Hf2Pt2ZnHg (P-1, no. 2) was studied in LDA (remark: doubtful: it includes the strain energy of another functional's geometry), where its energy of mixing from HfPtZn and HfPtHg in the Cmcm structure equals -9.915 meV/atom.